Computed values

- Mg2RhH4 (space group #71): r2SCAN density 3.46 g/cm³, energy above competing phases 31 meV/atom, cohesive energy 2.96 eV/atom, states at Fermi level 0.07 per eV per atom